Computed values

compound, symmetry, functional, result
Ti6Ir2N, C2/m, r²SCAN, DOS at the Fermi level (SOC included) 0.83 per eV per atom; cohesive energy with SOC 5.98 eV atom⁻¹
Y3NiSn3Ge2, #189, r²SCAN, DOS at the Fermi level (SOC included) 0.56 per eV per atom
Co5Pt, #65, r²SCAN, DOS at the Fermi level (SOC included) 0.68 per eV per atom; cohesive energy with SOC 4.75 eV atom⁻¹
Sc4TcTl3, #123, r²SCAN, DOS at the Fermi level (SOC included) 0.61 per eV per atom
Ag4TeS, #74, r²SCAN, DOS at the Fermi level (SOC included) 0.011 per eV per atom
Ni5Sn, #65, r²SCAN, DOS at the Fermi level (SOC included) 0.95 per eV per atom
Tl2BiW3O12, R-3m, r²SCAN, DOS at the Fermi level (SOC included) 0.16 per eV per atom
Zr5IrZn4, P4/mmm, r²SCAN, DOS at the Fermi level (SOC included) 0.41 per eV per atom; cohesive energy with SOC 4.45 eV atom⁻¹
Ag3Te2, #99, r2SCAN+rVV10, DOS at the Fermi level (SOC included) 0.37 per eV per atom
HfCoAl4, #51, r²SCAN, DOS at the Fermi level (SOC included) 0.58 per eV per atom; cohesive energy with SOC 4.52 eV atom⁻¹
La2Ir4CuGa3, #115, r²SCAN, DOS at the Fermi level (SOC included) 0.38 per eV per atom
V2Te3, #11, r²SCAN, DOS at the Fermi level (SOC included) 0.18 per eV per atom
Fe2IrGa, #123, r²SCAN, DOS at the Fermi level (SOC included) 0.46 per eV per atom
TlAg2MnBr6, #146, r2SCAN+U+rVV10, DOS at the Fermi level (SOC included) 0.50 per eV per atom
TaMnRuIr, #216, r²SCAN, DOS at the Fermi level (SOC included) 0.12 per eV per atom; cohesive energy with SOC 6.37 eV atom⁻¹
Cu2RhTe4, #74, r²SCAN, DOS at the Fermi level (SOC included) 0.57 per eV per atom
Ni2PdPt, #123, r²SCAN, DOS at the Fermi level (SOC included) 1.22 per eV per atom
Co2Ni5Pt4, C2/m, r²SCAN, DOS at the Fermi level (SOC included) 0.92 per eV per atom; cohesive energy with SOC 4.80 eV atom⁻¹
HfNbN2, #57, r²SCAN, DOS at the Fermi level (SOC included) 0.29 per eV per atom; cohesive energy with SOC 7.06 eV atom⁻¹
MnIrSe4, P2/m, r2SCAN+rVV10, DOS at the Fermi level (SOC included) 0.37 per eV per atom
CuCrTe4, #10, r2SCAN+rVV10, DOS at the Fermi level (SOC included) 0.28 per eV per atom
TaNiRuZn, #119, r²SCAN, DOS at the Fermi level (SOC included) 0.32 per eV per atom; cohesive energy with SOC 5.23 eV atom⁻¹
Ca4AgSnN2, #38, r²SCAN, DOS at the Fermi level (SOC included) 0.24 per eV per atom
Li3La2PaSe6, #12, r2SCAN+rVV10, DOS at the Fermi level (SOC included) 0.53 per eV per atom